First-principles data

formula; system; method; remark; ΔE_b for electron capture, q = +1 (classical, from potential energy curves along the configuration coordinate) [eV]; nonradiative electron capture barrier in the Marcus approximation, charge state +1 before capture [eV]
m-HfO2; Ta interstitial (Ta_{i}), M_tot = 0 μ_B at q = +1, M_tot = 1 μ_B at q = 0; DFT (r2SCAN); "from an extrapolated curve; such barriers missed their lab check, and real ones can be far lower"; 0.05; 0.01